Simulation summary

At the optPBE-vdW level, Ba<sub>4</sub>Ir<sub>2</sub>CuAu (#6) (remark: doubtful: it includes the strain energy of another functional's geometry) shows a ΔH<sub>mix</sub> relative to Ba<sub>2</sub>IrCu (R3m) and Ba<sub>2</sub>IrAu (R3m) of -0.827 meV atom⁻¹.